Computed values

- RhSc$_{6}$LiBr$_{12}$ in R$\bar{3}$: r2SCAN+rVV10 density 4.24 g/cm³, energy above competing phases -4 meV/atom, cohesive energy 4.27 eV/atom
- KSi$_{3}$P$_{2}$ in C2/m: r2SCAN+rVV10 magnetic moment 0.00 μB per atom
- Fe$_{7}$Mn$_{2}$Si$_{3}$ in P2$_{1}$/m: r²SCAN density 6.91 g/cm³, energy above competing phases 66 meV/atom, cohesive energy 4.61 eV/atom, states at Fermi level 0.59 per eV per atom
- ordered InTe$_{0.5}$Se$_{0.5}$ in R3m: HSE06 calculated least direct gap 1.21 eV, calculated band gap with spin-orbit coupling 1.10 eV, density 5.12 g/cm³, energy above competing phases 19 meV/atom
- TaSbO$_{4}$F$_{2}$ in C2: HSE06 calculated band gap 4.61 eV
- NbSc$_{2}$Ba$_{5}$O$_{9}$Br$_{2}$ in P4mm: r²SCAN volume 18.2 Å³ per atom
- WTa$_{2}$Ti$_{3}$O$_{14}$ in P2$_{1}$/m: HSE06 calculated least direct gap 3.29 eV, calculated band gap with spin-orbit coupling 2.50 eV
- Al2Se3 in Cc: r2SCAN, without spin-orbit coupling, over all directions electron effective mass 0.26 electron masses
- Ga$_{2}$GeO$_{5}$ in P$\bar{6}$: HSE06 calculated least direct gap 4.13 eV
- V$_{7}$ZnO$_{17}$ in P$\bar{1}$: r²SCAN magnetic moment 0.00 μB per atom
- PrC16Br2 in Imma: r2SCAN+rVV10 (remark: 4f moments left out) magnetic moment 0.00 μB per atom
- TiMn$_{3}$N$_{4}$ in Pm$\bar{3}$m: r²SCAN density 6.01 g/cm³, energy above competing phases 4 meV/atom, cohesive energy 5.11 eV/atom, states at Fermi level 0.33 per eV per atom